Computed values

MoSTe in R3m, +2% uniaxial strain along [1-100]
functional: r2SCAN+D3(BJ)
energy relative to the unstrained cell: 4.090 meV/atom
uniaxial stress, positive in tension: 3.075 GPa

Ru2GeSi in P21, at 4.5 GPa
functional: DFT-PBEsol
lattice constant a: 4.724 Å
lattice constant b: 4.731 Å
lattice constant c: 4.738 Å
density: 9.499 g/cm³
mean distance to the nearest neighbour: 2.404 Å
shortest distance from Si to its first shell of neighbours: 2.387 Å